O vacancy near the a-HfO2/monolayer-WS2 interface, within a-HfO2, 2.1 Å beyond interface 1, first shell of 3 Hf by HSE06+D3(BJ) (remark: one site in one model; shallow levels aren't counted; a lower structure may be missing) → charge state of lowest formation energy for EF from Ev to Ec of monolayer WS2 2 e